PBEsol+DMFT gives Co on the Mg site (site 1 of 2) in monoclinic Mg3Sc4Se8 [C2/m, no. 12] (1-in-6 replacement) a maximum dynamically screened moment of a d shell in the paramagnetic state of 0.746 Bohr magnetons and a largest instantaneous d-electron local moment of 1.466 Bohr magnetons.

PBEsol+DMFT gives the (110) surface of MoMnFeGa [F-43m] (6.1 Å film) a maximum dynamically screened moment of a d shell in the paramagnetic state of 2.887 Bohr magnetons and a largest instantaneous d-electron local moment of 3.223 Bohr magnetons.

PBEsol+DMFT gives a neutral O interstitial in monoclinic Sr2FeAs2O6 [C2/m, no. 12] (33-atom supercell) a maximum dynamically screened moment of a d shell in the paramagnetic state of 3.867 Bohr magnetons and a largest instantaneous d-electron local moment of 3.887 Bohr magnetons.

PBEsol+DMFT predicts that CrSi2-type VGe2 has a maximum dynamically screened moment of a d shell in the paramagnetic state of 0.294 Bohr magnetons, a largest instantaneous d-electron local moment of 1.911 Bohr magnetons and a quasi-particle mass in units of the bare band mass of 1.299.

PBEsol+DMFT predicts that monoclinic PdCuBr6 [C2/m, no. 12] has a maximum dynamically screened moment of a d shell in the paramagnetic state of 0.027 Bohr magnetons, a largest instantaneous d-electron local moment of 1.003 Bohr magnetons and a quasi-particle mass in units of the bare band mass of 1.004.

PBEsol+DMFT predicts that neutral Ta on the Mo site in hexagonal Ta2MoN3 [P-62m, no. 189] (36-atom supercell) has a maximum dynamically screened moment of a d shell in the paramagnetic state of 0.288 Bohr magnetons and a largest instantaneous d-electron local moment of 1.782 Bohr magnetons.

PBEsol+DMFT predicts that rhombohedral HfZr3V3N7 [R3m, no. 160] has a maximum dynamically screened moment of a d shell in the paramagnetic state of 1.825 Bohr magnetons and a largest instantaneous d-electron local moment of 2.369 Bohr magnetons.

PBEsol+DMFT gives monoclinic CrWN2 [Cm, no. 8] a maximum dynamically screened moment of a d shell in the paramagnetic state of 2.372 Bohr magnetons and a largest instantaneous d-electron local moment of 2.804 Bohr magnetons.